amorphous ZrO₂ sandwiched between TiN(001) electrodes with 5.2 additional O atoms/nm², Zr atom (bonded to 6 O at 1.91 to 2.21 Å; 3.2 Å into the amorphous ZrO2 from the electrode's outer plane) in a stack by PBEsol ΔSCF on r2SCAN geometries (remark: atoms' shifts narrowly missed their lab check; one small model of the interface; the oxide's binding energies are probably too high) => shift in Zr 3d core-electron binding energy (CEBE) on going from ZrF₄ gas (vacuum-level zero) to the solid (Fermi-level zero) -9.59 eV